TiNiC (P-62m), B substituting for C (next to 3 Ni and 6 Ti), 1 in 9 by LDA -> DOS within ~0.4 eV of EF 0.617 states/eV per atom
IrCo6 (P-6m2), substitutional Mn impurity at the Ir site, 16.7% Mn by GGA-PBEsol (remark: doubtful) -> DOS within ~0.4 eV of EF 1.087 states/eV per atom, spin polarisation in the vicinity of the Fermi level -27.04 %, max. atomic spin moment ms 1.671 Bohr magnetons